First-principles data

O substituting for S in Zn4S2SeTe (P-4m2) (1 in 8) was studied in PBEsol, where its energy of substitution equals -0.36 eV.